{"formula": "Ga1 Li1 S1 Te1", "sg": "Pna2₁, #33", "xc": "r2SCAN meta-GGA", "bulk modulus B0 [GPa]": 35}
{"formula": "Cd2 Se3 Zn1", "sg": "Imm2, #44", "xc": "perturbation theory (r2SCAN)", "high-frequency dielectric constant ε∞ used in the AMSET calculation": 6.5}
{"formula": "Se3 Y4 Zn1", "sg": "I4/mmm, #139", "xc": "r2SCAN meta-GGA", "hyperbolic bandwidth [eV]": 0.00, "C*": 4, "lightness L*": 68, "color coordinate a*": 1, "color coordinate b*": 4, "smallest principal value of ħω_p [eV]": 2.36}
{"formula": "Si3 Sn1 Te4", "sg": "R3m, #160", "xc": "r2SCAN+rVV10", "mass density [g/cc]": 5.39, "energy relative to competing phases [meV atom⁻¹]": 295, "cohesive energy of the solid [eV/atom]": 3.34}